- bismuth pentafluoride (BiF5) (space group #87), (210) facet, outermost layer 2 F (out of BiF5), subsurface BiF3 (out of BiF5) and BiF5, from the bulk band edges: DFT-HSE06 VBM depth below vacuum 12.22 eV
- (01-1)-oriented AgPdF6 surface (space group #2), outermost layer F, subsurface F and F, from the bulk band edges: DFT-r2SCAN VBM depth below vacuum 8.65 eV
- scandium(III) sulfide (Sc2S3) (space group #148), (0001) facet, outermost layer half a plane of Sc, subsurface 3 S, from the bulk band edges: DFT-HSE06 VBM depth below vacuum 4.76 eV
- CaMoF6 (space group R-3), (0001) surface, ending in Ca over 3 F, from the bulk band edges: r2SCAN+U VBM depth below vacuum 7.59 eV
- (111)-oriented C-type lanthanum oxide surface, outermost layer 3 O, subsurface 3 O and 3 O, from the bulk band edges: DFT-r2SCAN VBM depth below vacuum 5.26 eV
- Ca2ZrSi4O12 (space group P21/m), (010) surface, ending in half a plane of CaO2 over Si2O, from the bulk band edges: DFT-r2SCAN VBM depth below vacuum 7.70 eV
- (001)-oriented BaCu2F8 surface (space group #5), outermost layer F, subsurface F, from the bulk band edges: DFT-HSE06 VBM depth below vacuum 10.91 eV
- (21-30)-oriented 4H-zinc sulfide surface, outermost layer ZnS, subsurface Zn2S2, from the bulk band edges: DFT-HSE06 VBM depth below vacuum 6.79 eV [observed: ZnS (phase not stated): ionisation energy 7.5 eV (photothreshold)]
- Sr2ZnBiN (space group P21/m), (001) surface, ending in Sr over Bi, from the bulk band edges: DFT-HSE06 VBM depth below vacuum 2.52 eV
- (100)-oriented BaSrHfSnO6 surface (space group #216), outermost layer BaSrO2, subsurface HfSnO4, from the bulk band edges: DFT-r2SCAN VBM depth below vacuum 4.41 eV
- CuSi2P3 (space group Cc), (010) surface, ending in CuSiP2 over Si2P2, from the bulk band edges: DFT-r2SCAN VBM depth below vacuum 4.90 eV
- Y2P4O13 (space group C2221), (010) surface, ending in 2 O over P2O2, from the bulk band edges: DFT-HSE06 VBM depth below vacuum 9.71 eV
- (110)-oriented sulvanite-type copper niobium sulfide surface, outermost layer half a plane of Cu2S2, subsurface CuNbS2, from the bulk band edges: DFT-HSE06 VBM depth below vacuum 5.56 eV
- (11-20)-oriented Bi3Mn2Sb3O14 surface (space group #166), outermost layer half a plane of Bi2Sb2, subsurface 2 O, from the bulk band edges: DFT-HSE06 VBM depth below vacuum 5.30 eV
- Cr4GeS8 (space group F-43m), (111) surface, ending in Cr over 4 S, from the bulk band edges: DFT-r2SCAN VBM depth below vacuum 4.70 eV
- (20-1)-oriented PbGe(PO4)2 surface (space group #15), outermost layer half a plane of PbO2, subsurface 2 O, from the bulk band edges: DFT-r2SCAN VBM depth below vacuum 8.00 eV
- Ba2TmInSe5 (space group Cmc21), (010) surface, ending in Se over InSe, from the bulk band edges: DFT-HSE06 (remark: 4f levels left out) VBM depth below vacuum 6.26 eV
- (110)-oriented Ag2Al2Se3S surface (space group #5), outermost layer Se, subsurface Al, from the bulk band edges: DFT-r2SCAN VBM depth below vacuum 6.18 eV
- ZrCuSiAs-type LaZnAsO (space group P4/nmm), (101) surface, ending in La over ZnO, from the bulk band edges: DFT-HSE06 VBM depth below vacuum 2.99 eV
- (001)-oriented double perovskite Ca2FeMoO6 surface, outermost layer 2 O, subsurface FeMo, from the bulk band edges: DFT-HSE06 VBM depth below vacuum 5.02 eV
- (101)-oriented BaPd2O3 surface (space group #141), outermost layer half a plane of Pd, subsurface BaO, from the bulk band edges: DFT-r2SCAN VBM depth below vacuum 3.30 eV
- (010)-oriented BaNdSn2S6 surface (space group #26), outermost layer S, subsurface S and Ba, from the bulk band edges: DFT-HSE06 (remark: 4f levels left out) VBM depth below vacuum 5.84 eV
- PdCrSbO6 (space group P42nm), (100) surface, ending in 3 O over PdCrSb, from the bulk band edges: r2SCAN+U VBM depth below vacuum 7.22 eV
- (010)-oriented Ba2Nb2O7 surface (space group #36), outermost layer O, subsurface BaO, from the bulk band edges: DFT-HSE06 VBM depth below vacuum 7.63 eV